Au single atom on suspended monolayer h-BN with a single V_B defect
functional: rev-vdW-DF2 on r2SCAN+rVV10 geometries
remark: not checked against measurements; assumes that the spin changes freely; leaving the opening costs more
trans-sheet penetration energy barrier measured from the as-landed position: 0.75 eV

one Y atom on free-standing monolayer 1H-MoSe2 with one Mo vacancy
functional: RPBE on r2SCAN+rVV10 geometries
remark: not checked against measurements; a trap on the path costs more to leave; leaving the opening costs more
trans-sheet penetration energy barrier measured from the as-landed position: 0.18 eV

one Ru atom on a substrate-free 1H-MoS2 single layer with an isolated S vacancy in the upper atomic plane of S
functional: RPBE on r2SCAN+rVV10 geometries
remark: not checked against measurements; assumes that the spin changes freely
top-to-bottom penetration barrier (E_b) from the as-landed adsorbed state: 4.04 eV
penetration barrier from below, relative to the landing site: 2.42 eV

single Zr atom on freestanding graphene with a V3 defect
functional: HSE06+rVV10 on r2SCAN+rVV10 geometries
remark: not checked against measurements; leaving the opening costs more; this method shows no barrier at that structure
trans-sheet penetration energy barrier measured from the as-landed position: -0.01 eV

lone tin adatom on suspended monolayer graphene with a single C vacancy whose 3 bordering atoms are all nitrogen substitutionals
functional: r2SCAN+rVV10
remark: not checked against measurements
trans-sheet penetration energy barrier measured from the as-landed position: 5.42 eV

single V atom on freestanding 1T-HfS2 monolayer with two S vacancies at nearest sites on opposite faces
functional: rev-vdW-DF2 on r2SCAN+rVV10 geometries
remark: not checked against measurements
trans-sheet penetration energy barrier measured from the as-landed position: 1.50 eV

Ga adatom on a free-standing 1T-PtS2 monolayer with a nearest-neighbour S divacancy across the layer, one vacancy in the top and one in the bottom face
functional: HSE06+rVV10 on r2SCAN+rVV10 geometries
remark: not checked against measurements; the empty opening is metastable; a trap on the path costs more to leave; leaving the opening costs more
trans-sheet penetration energy barrier measured from the as-landed position: 0.73 eV

one Fe atom on free-standing pristine monolayer 1H-TaS2
functional: r2SCAN+rVV10 on rev-vdW-DF2 geometries
remark: not checked against measurements; assumes that the spin changes freely; noisy, as this method makes the sheet falsely magnetic
trans-sheet penetration energy barrier measured from the as-landed position: 2.85 eV

one Li atom on a perfect InSe monolayer without a substrate
functional: rev-vdW-DF2 on r2SCAN+rVV10 geometries
remark: not checked against measurements
trans-sheet penetration energy barrier measured from the as-landed position: 1.10 eV

single Pd adatom on freestanding 1H-MoS2 monolayer with a vertical O_S + O_S substitutional pair
functional: r2SCAN+rVV10
remark: not checked against measurements
trans-sheet penetration energy barrier measured from the as-landed position: 5.07 eV

single Cu atom on suspended 1H-MoS2 monolayer with a 21.8° 5-7 tilt grain boundary having Mo-Mo bonds
functional: rev-vdW-DF2 on r2SCAN+rVV10 geometries
remark: not checked against measurements; leaving the opening costs more
trans-sheet penetration energy barrier measured from the as-landed position: 1.17 eV
energy barrier for passing through the monolayer from its lowest-energy site: 1.14 eV

one Ru adatom on free-standing monolayer 1T-PtSe2 with one Pt vacancy
functional: HSE06+rVV10 on r2SCAN+rVV10 geometries
remark: not checked against measurements; a trap on the path costs more to leave; from below, a trap on the path costs more to leave; assumes that the spin changes freely
top-to-bottom penetration barrier (E_b) from the as-landed adsorbed state: 0.70 eV
penetration barrier from below, relative to the landing site: 4.01 eV

one In atom on a perfect InSe monolayer without a substrate
functional: r2SCAN+rVV10
remark: not checked against measurements
trans-sheet penetration energy barrier measured from the as-landed position: 1.82 eV

Re adatom on a free-standing 1H-TaS2 monolayer with a V_S2 column vacancy (top and bottom S of the same column missing)
functional: r2SCAN+rVV10 on rev-vdW-DF2 geometries
remark: not checked against measurements; noisy, as this method makes the sheet falsely magnetic
trans-sheet penetration energy barrier measured from the as-landed position: 2.46 eV

one Na atom on free-standing monolayer 1T-TiS2 with two S vacancies, one in each face and as close as they can be
functional: r2SCAN+rVV10
remark: not checked against measurements; the empty opening is metastable; assumes that the spin changes freely
trans-sheet penetration energy barrier measured from the as-landed position: 2.08 eV

single Al atom on unsupported 1H-phase MoTe2 monolayer with one substitutional O at an upper-face Te site
functional: rev-vdW-DF2 on r2SCAN+rVV10 geometries
remark: not checked against measurements
top-to-bottom penetration barrier (E_b) from the as-landed adsorbed state: 2.59 eV
penetration barrier from below, relative to the landing site: 1.53 eV

isolated K atom on free-standing monolayer 1H-MoS2 with one ring bounded by three vacant S columns
functional: RPBE on r2SCAN+rVV10 geometries
remark: not checked against measurements
trans-sheet penetration energy barrier measured from the as-landed position: 5.90 eV

one rhodium atom on an unsupported 1H-MoS2 monolayer with two neighbouring columns of sulfur removed
functional: rev-vdW-DF2 on r2SCAN+rVV10 geometries
remark: not checked against measurements; leaving the opening costs more
trans-sheet penetration energy barrier measured from the as-landed position: 1.48 eV

one Zn atom on free-standing monolayer 1H-MoS2 with two neighbouring S vacancies in the upper face
functional: r2SCAN+rVV10
remark: not checked against measurements; assumes that the spin changes freely
top-to-bottom penetration barrier (E_b) from the as-landed adsorbed state: 3.48 eV
penetration barrier from below, relative to the landing site: 2.63 eV

one Bi atom on a free-standing trigonal-prismatic (1H) MoS2 monolayer missing two adjacent S atoms from its upper face
functional: HSE06+rVV10 on r2SCAN+rVV10 geometries
remark: not checked against measurements
top-to-bottom penetration barrier (E_b) from the as-landed adsorbed state: 6.73 eV
penetration barrier from below, relative to the landing site: 3.97 eV

Na adatom on a free-standing 1H-WS2 monolayer with a V_S2 column vacancy (top and bottom S of the same column missing)
functional: HSE06+rVV10 on r2SCAN+rVV10 geometries
remark: not checked against measurements
trans-sheet penetration energy barrier measured from the as-landed position: 7.31 eV

one Sn atom on free-standing monolayer h-BN with a 21.8° tilt boundary of pentagons and heptagons, with B-B bonds
functional: r2SCAN+rVV10
remark: not checked against measurements
top-to-bottom penetration barrier (E_b) from the as-landed adsorbed state: 5.93 eV
penetration barrier from below, relative to the landing site: 5.78 eV

one V atom on free-standing graphene with a four-atom hole (one C and its three neighbours) whose 6 rim atoms each carry one H
functional: rev-vdW-DF2 on r2SCAN+rVV10 geometries
remark: not checked against measurements; may not be converged; leaving the opening costs more
trans-sheet penetration energy barrier measured from the as-landed position: 0.46 eV

one Sb atom on free-standing graphene with a 21.8° tilt boundary of pentagons and heptagons
functional: rev-vdW-DF2 on r2SCAN+rVV10 geometries
remark: not checked against measurements; assumes that the spin changes freely
trans-sheet penetration energy barrier measured from the as-landed position: 7.52 eV

one Sb atom on free-standing monolayer 1T-SnS2 with two S vacancies, one in each face and as close as they can be
functional: r2SCAN+rVV10
remark: not checked against measurements
trans-sheet penetration energy barrier measured from the as-landed position: 1.95 eV
energy barrier for passing through the monolayer from its lowest-energy site: 2.11 eV

single Al atom on unsupported pristine monolayer hexagonal BN at 2% equibiaxial tensile strain
functional: RPBE on r2SCAN+rVV10 geometries
remark: not checked against measurements
trans-sheet penetration energy barrier measured from the as-landed position: 5.60 eV

In adatom on free-standing 1H-MoSe2 monolayer with a MoSe_3 vacancy cut from the upper face, one Mo removed with three of its Se neighbours
functional: RPBE on r2SCAN+rVV10 geometries
remark: not checked against measurements; leaving the opening costs more
top-to-bottom penetration barrier (E_b) from the as-landed adsorbed state: 0.45 eV
penetration barrier from below, relative to the landing site: 0.39 eV
energy barrier for passing through the monolayer from its lowest-energy site: 0.43 eV

one Ru atom on a perfect GaS monolayer without a substrate
functional: r2SCAN+rVV10
remark: not checked against measurements; a trap on the path costs more to leave; the highest hop lies on one face, not in the crossing
trans-sheet penetration energy barrier measured from the as-landed position: 0.04 eV

one Cu atom on a substrate-free InSe single layer with an isolated Se vacancy in the uppermost Se plane
functional: RPBE on r2SCAN+rVV10 geometries
remark: not checked against measurements; a trap on the path costs more to leave; from below, a trap on the path costs more to leave; leaving the opening costs more
top-to-bottom penetration barrier (E_b) from the as-landed adsorbed state: 0.73 eV
penetration barrier from below, relative to the landing site: 0.51 eV

one Sc atom on free-standing graphene with a single C vacancy whose 3 rim atoms are replaced by N
functional: rev-vdW-DF2 on r2SCAN+rVV10 geometries
remark: not checked against measurements; the saddle is unconfirmed; an electronic state is unsure; leaving the opening costs more
trans-sheet penetration energy barrier measured from the as-landed position: 2.31 eV

Ca (single atom) / free-standing 1L h-BN with tetravacancy (1 N + 3 adjacent atoms missing)
functional: r2SCAN+rVV10
remark: not checked against measurements; the atom falls into the opening, which then holds it; leaving the opening costs more
trans-sheet penetration energy barrier measured from the as-landed position: 0.00 eV

Zn adatom on a free-standing 1H-WS2 monolayer with a V_S2 column vacancy (top and bottom S of the same column missing)
functional: HSE06+rVV10 on r2SCAN+rVV10 geometries
remark: not checked against measurements
trans-sheet penetration energy barrier measured from the as-landed position: 3.27 eV